Calculated properties

Calculations on SiC (polytype 4H, P63mc) with 3.8×10²⁰ cm⁻³ of Sn impurities at 0.781% occupancy of the C sublattice (neutral impurity under periodic boundary conditions, hexagonal-layer site surrounded by 4 Si, site-symmetry group 3m, cell held at the undoped r2SCAN lattice, without spin-orbit coupling) with LAK on r2SCAN geometries (remark: not checked against measurements; another form is close in energy, and other methods may prefer it) yield a calculated mean energy of the impurity band in the gap (above the valence band edge) of 0.79 eV, a calculated bottom of the impurity band in the gap (above the valence band edge) of 0.59 eV, a calculated top of the impurity band in the gap (above the valence band edge) of 1.09 eV, a filling of the impurity band in the gap of 100 %, a share on Sn of the impurity band in the gap of 34 % and a share on Sn's neighbors of the impurity band in the gap of 20 %.
With LAK on r2SCAN geometries, we obtain for Se-doped InGaZnO₄ (R3m, 2.78% of O sites substituted, 1.4×10²¹ cm⁻³) (crystal with Ga and Zn in separate layers, periodic array of neutral dopants, site beside 1 Ga and 3 Zn, at the undoped r2SCAN lattice, site symmetry m, no spin-orbit coupling) (remark: not checked against measurements; another form is close in energy, and other methods may prefer it; the valence band edge is ill-defined) a calculated mean energy of the impurity band in the gap (above the valence band edge) of 0.27 eV, a calculated bottom of the impurity band in the gap (above the valence band edge) of 0.04 eV, a calculated top of the impurity band in the gap (above the valence band edge) of 0.49 eV, a filling of the impurity band in the gap of 100 %, a share on Se of the impurity band in the gap of 31 % and a share on Se's neighbors of the impurity band in the gap of 18 %.